{"formula": "GaSe monolayer contacted by Ir(100)", "xc": "r2SCAN+rVV10 with HSE06 band edges", "remark": "this method failed a lab check: a barrier's change between two contacts, against spectra", "electron barrier [eV]": 1.06, "hole barrier [eV]": 1.92}
{"formula": "α-FeSi2 on Si(110)", "xc": "r2SCAN with HSE06 band edges", "electron barrier [eV]": 0.525, "hole barrier [eV]": 0.594, "experiment": "FeSi2 on Si: Schottky barrier for electrons = 0.98 eV ((111) face, laterally homogeneous, image-force corrected, I/V)"}
{"formula": "cubic CaO(100) covered by orthorhombic PdSi(111), coincidence cell 2", "xc": "r2SCAN+rVV10 with HSE06 band edges", "remark": "this method failed a lab check: a barrier's change between two metals on one substrate", "electron barrier [eV]": 1.76, "hole barrier [eV]": 3.55}
{"formula": "cubic Ca₃BiN(110) covered by trigonal Zr₅Te₆(112̄0)", "xc": "r2SCAN+rVV10 with HSE06 band edges", "remark": "this method failed a lab check: a barrier's change between two metals on one substrate", "electron barrier [eV]": 0.827}
{"formula": "ε-ZnO₂H₂(001) covered by fcc Ag(111)", "xc": "r2SCAN+rVV10 with HSE06 band edges", "remark": "this method failed a lab check: a barrier's change between two metals on one substrate", "electron barrier [eV]": 1.99, "hole barrier [eV]": 2.93}
{"formula": "C2/m Ni3Sn4(001) on Pn-3m SiC2N4(100), fit 2", "xc": "r2SCAN+rVV10 with HSE06 band edges", "remark": "this method failed a lab check: a barrier's change between two metals on one substrate", "electron barrier [eV]": 3.64, "hole barrier [eV]": 1.93}
{"formula": "perovskite GdScO₃(001) covered by fcc Ag(110)", "xc": "r2SCAN+rVV10 with HSE06 band edges", "remark": "this method failed a lab check: a barrier's change between two metals on one substrate; 4f levels left out", "electron barrier [eV]": 3.89, "hole barrier [eV]": 2.40}
{"formula": "rhombohedral RbTmS₂(0001) covered by fluorite-type NiSi₂(111)", "xc": "r2SCAN+rVV10 with HSE06 band edges", "remark": "this method failed a lab check: a barrier's change between two metals on one substrate; 4f levels left out", "electron barrier [eV]": 2.91, "hole barrier [eV]": 0.277}